Computed values

Formula & Space group & Theory & Remark & Heat of formation [eV/atom] & experiment \\
\hline
TlFeRuTa & F$\bar{4}$3m & r²SCAN & - & 0.25 & - \\
WMo$_3$Ni$_4$Se$_{16}$ & C2 & vdW-DF-cx & doubtful: it includes the strain energy of another functional's geometry & -0.23 & - \\
Cu$_2$ScYTe$_4$ & P2/m & MACE-MPA-0+D3(BJ) (machine-learned potential) & - & -0.81 & - \\
PAt$_3$ & R$\bar{3}$ & vdW-DF2 & doubtful: it relaxed to a cell whose proportions differ from the given one's by over 8% & -0.21 & - \\
PtCoFe$_2$ & P$\bar{6}$m2 & GGA-PBEsol & - & 0.05 & - \\
NbPtS4 & P2/m & HSE06+D3(BJ) & - & -0.71 & - \\
CdI2-type SnSe$_2$ & - & LDA & doubtful: it includes the strain energy of another functional's geometry & -0.33 & formation enthalpy = -125 kJ/mol, or -0.432 eV/atom (298 K) \\
Sn$_2$Co$_4$Y$_2$La & C2/m & GGA-PBEsol & - & -0.37 & - \\
Au2GeSe3 & Cc & LDA & doubtful: it includes the strain energy of another functional's geometry & -0.02 & - \\
AlFeMnMo & F$\bar{4}$3m & TM & - & -0.22 & - \\
Hf3Zr3PtSb2 & P-62m & GGA-PBEsol & - & -0.76 & - \\
Pd$_4$La$_2$As$_3$Sb & P$\bar{4}$m2 & r²SCAN & - & -0.97 & - \\